DFT results

Q: What does DFT (r2SCAN) give for VTi3C2P2 (P3m1, no. 156)?
A: The lattice constant a is 3.154 angstrom and the c-axis length is 11.29 angstrom.

Q: What does DFT (r2SCAN) give for Ir3Co5Ru4 (C2, no. 5)?
A: The calculated density is 14.33 g/cm³, the mean NN distance is 2.547 angstrom, the lattice constant a is 8.635 angstrom, the lattice parameter b is 7.764 angstrom, the c-axis length is 4.486 angstrom and the conventional unit cell angle β is 100.6 °.

Q: What does DFT (PBEsol) give for MoNb5Ta2AsP7 (Cm, no. 8) (near pair)?
A: The pair association energy (negative favors association) is 0.062 eV.

Q: What does r2SCAN+rVV10 give for Se replacing N (Se_{N}) (3-fold site) in P4N6O (Pnnm, no. 58) (sublattice concentration 1/24)?
A: The net spin magnetic moment per cell is 1 μ_B and the highest spin magnetic moment among all atomic sites is 0.173 μ_B.

Task: estimate the DFT (PBEsol) result for the (111) face of Pt6Cr2B (Fm-3m, no. 225) (film thickness 18.4 Å).
Answer: surface energy 1.9 J/m²

Q: What does DFT (r2SCAN) give for Au3FrSe2 (C2/m, no. 12)?
A: The V/N is 32 Å^3/atom.

Q: What does DFT (PBEsol) give for AlPdMg3 (Pmmn, no. 59)?
A: The formation enthalpy is -0.3 eV per atom.

Q: What does PBEsol+DMFT give for As replacing Ge (As_{Ge}) in NiZrGe (P4/nmm, no. 129) (sublattice concentration 1/8)?
A: The largest lasting magnetic moment of any d shell in the paramagnetic regime is 0.115 μ_B and the largest instantaneous d-shell moment m_inst is 1.001 μ_B.

Task: estimate the DFT (r2SCAN) result for a neutral vacancy on the P sublattice (V_{P}) (next to 2 B) in Ga3BNP3 (Amm2, no. 38) (32-atom supercell).
Answer: maximum change in position of a host atom 0.436 angstrom

Task: estimate the PET-MAD-S 1.6 (machine-learned potential) result for Sb3Se2S (P1, no. 1) (remark: doubtful: it includes the strain energy of another functional's geometry).
Answer: ΔE_mix vs. Imm2 SbSe and Imm2 SbS 2.405 meV per atom

Task: estimate the DFT (r2SCAN) result for the (100) face of CuZr8 (I4/mmm, no. 139) (film thickness 9.5 Å).
Answer: surface energy 1.8 J/m²

Task: estimate the DFT (r2SCAN) result for GaAl2BN4 (I-4).
Answer: V/N 9 Å^3/atom

Q: What does r2SCAN+rVV10 give for a neutral N interstitial in Y2RhGa6 (P-3) (27-atom cell, from the pure elements) (remark: doubtful: it includes the strain energy of another functional's geometry)?
A: The formation energy E_f is -0.2 eV.

Task: estimate the DFT (r2SCAN) result for the (110) face of PdPt2 (I4/mmm, no. 139) (film thickness 3.9 Å).
Answer: electron work function 5.6 eV

Task: estimate the DFT (PBEsol) result for a substitutional Hf impurity (Hf_{Li}) in Li (Immm, no. 71) (sublattice concentration 1/48).
Answer: density of states within about 0.4 eV of the Fermi energy 0.522 states/eV per atom

Task: estimate the hybrid DFT (HSE06) result for the (100) face of PdRh8 (I4/mmm, no. 139) (film thickness 8.0 Å) (remark: doubtful: it includes the strain energy of another functional's geometry).
Answer: surface energy 2.5 J/m²

Task: estimate the HSEsol+SOC result for the (100) surface of BaCu2Si (Pmmn) (12.5 Å film).
Answer: calculated band gap 0.0 eV

Task: estimate the DFT (LDA) result for CsLiBr2 (Immm).
Answer: V/N 31 Å^3/atom

Task: estimate the PET-OMat-S+D3(BJ) (machine-learned potential) result for a neutral N vacancy (next to 2 Ge and 2 Si) in SnGe2Si3N8 (Imm2) (28-atom cell, from the pure elements).
Answer: formation energy E_f 3.4 eV

Task: estimate the DFT (PBEsol) result for LaSeO3F (P-1, no. 2).
Answer: formation enthalpy -2.4 eV per atom

Q: What does hybrid DFT (HSE06) give for SnBe2SiSb3As (P1, no. 1)?
A: The electron effective mass is 0.26 m₀.

Task: estimate the TM result for a neutral vacancy on the O sublattice (V_{O}) (site 4 of 8) in HfGa2Cd3O8 (Cm, no. 8) (vs. pure elements, 28 atoms/cell) (remark: doubtful: it includes the strain energy of another functional's geometry).
Answer: formation energy E_f 2.2 eV

Q: What does DFT (r2SCAN) give for AlTi7O12 (P1, no. 1)?
A: The formation enthalpy is -3.1 eV per atom.

Task: estimate the PET-MAD-S 1.6 (machine-learned potential) result for PdIrLa2 (P2_1/m, no. 11).
Answer: bulk modulus B_0 74 GPa